{"compound": "substitutional N at the O site in low-density amorphous InGaZnO4 (ρ = 4.75 g/cm³)", "system": "Fermi level at the conduction band minimum, against ½N2 and ½O2", "method": "DD-PBE0", "remark": "a learned potential made the glass; not checked against measurements, and a related check on crystals missed; a single hole may be bound too weakly", "standard deviation over sites of the formation energy (charge 0) [eV]": 0.24}